Calculated properties

We ran SevenNet-l3i5 (machine-learned potential) on GaAlB2Sb4 (Pmm2) and found that its formation enthalpy is 0.23 eV/atom.
When LaCu (P63/mmc) is calculated with r²SCAN, the formation enthalpy is -0.07 eV/atom.
When K4Ca4BiAs3 (I4mm) is calculated with r²SCAN, the formation enthalpy is -0.99 eV/atom.
When Pt4Pd6LiNi (I4/mmm) is calculated with LDA (remark: doubtful: it includes the strain energy of another functional's geometry), the formation enthalpy is -0.05 eV/atom.
We ran PBEsol on Rb2AuBi (Cmcm) and found that its formation enthalpy is -0.38 eV/atom.
When Ga5P2As3 (Imm2) is calculated with OFR2, the formation enthalpy is -0.42 eV/atom.
We ran HSE06 on BaPdLi2 (R-3m) and found that its formation enthalpy is -0.28 eV/atom.
We ran SCAN on VFe3 (Pm-3m) (remark: doubtful) and found that its formation enthalpy is -0.03 eV/atom.
When Hf2SnS2Se4 (P3m1) is calculated with rVV10, the formation enthalpy is -1.05 eV/atom.
When Li2SrOsO6 (Fm-3m) is calculated with HSE06, the formation enthalpy is -1.27 eV/atom.
We ran PET-OMat-S (machine-learned potential) on BaMg6Al2 (P4/mmm) and found that its formation enthalpy is -0.08 eV/atom.
We ran PBEsol on Ca2PI (P-3m1) and found that its formation enthalpy is -1.42 eV/atom.
When HfTi2Ga3 (P-3m1) is calculated with PET-OMat-S (machine-learned potential), the formation enthalpy is -0.29 eV/atom.
We ran r²SCAN on Cs2Mg2SbBi (P4mm) and found that its formation enthalpy is -0.68 eV/atom.
When V2Fe (Fddd) is calculated with r²SCAN, the formation enthalpy is 0.15 eV/atom.
When BaPd2P2 (P4/mmm) is calculated with LAK, the formation enthalpy is -0.85 eV/atom.
When ScGaAl2N4 (P4mm) is calculated with MS0, the formation enthalpy is -1.12 eV/atom.
When Zn3CdIn2P2N8 (P1) is calculated with r²SCAN, the formation enthalpy is -0.38 eV/atom.
When W2Co3Cu (R-3m) is calculated with PBEsol, the formation enthalpy is 0.09 eV/atom.
We ran SCAN+rVV10 on HfNi6Sn (P-6m2) and found that its formation enthalpy is -0.29 eV/atom.
When Rb4SeS5 (Cm) is calculated with PBEsol, the formation enthalpy is -0.83 eV/atom.
We ran HSE06 on Sc2SiSe (R-3m) (remark: doubtful: it includes the strain energy of another functional's geometry) and found that its formation enthalpy is -1.32 eV/atom.
We ran r²SCAN on Sn2Pb3Si3 (Amm2) and found that its formation enthalpy is 0.30 eV/atom.
We ran PBEsol+D3(BJ) on Ca6CuAu2Bi3 (Immm) and found that its formation enthalpy is -0.76 eV/atom.